Simulation summary

Crystal  Symmetry  Case  Method  Remark  Calculated Eg [eV]  measured
Be8Si8Sb15Se  C2  -  HSEsol  -  0.00  -
MgZn7O8  Cm  -  HSE06  -  2.82  -
Sr5Hg3  I4/mcm  -  HSE06  -  0.00  -
MgZnO2  P3m1  -  HSE06  -  3.54  Mg0.5Zn0.5O (alloy): band gap = 4.5 eV (film)
Mg4CdTe5  I-4  -  HSE06  -  2.90  -
Rb2KRhCl6  P-3m1  -  HSEsol  -  3.62  -
Nb3N2  R-3c  -  r2SCAN  -  0.00  -
Mg12Cd4Te15S  R3m  -  HSEsol  -  2.61  -
Ga8BiAs7  F-43m  start: HSE06  GW (G₀W₀@HSE06)  -  0.69  -
LiBa2ReN4  P21/m  -  DD-r2SCANH with spin-orbit coupling  -  3.43  -
La3SmFe4O12  Pm  -  r2SCAN+U  4f levels left out  2.69  -
HgGaSbTe  Pmn21  -  HSE06  -  0.28  -
Rb2Te5  C2/m  -  HSE06  -  0.83  -
InNbO3  R-3  -  HSE06  -  1.09  -
TbCoC  P42/mmc  -  r2SCAN  4f levels left out  0.00  -
RbCa2Ta3O10  P4/mmm  -  HSE06  -  3.69  -